Simulation summary

According to DFT-r2SCAN, SrGe2 [R-3m] has a Ge–Ge nearest-neighbor distance of 2.58 angstrom and a nearest-neighbour Sr–Ge distance of 3.25 angstrom. At the DFT-r2SCAN level, AgPd10Mg6 [P-31m, no. 162] shows a nearest-neighbour Mg–Pd distance of 2.61 angstrom, a Pd–Pd nearest-neighbor distance of 2.71 angstrom and a nearest-neighbour Pd–Ag distance of 2.83 angstrom.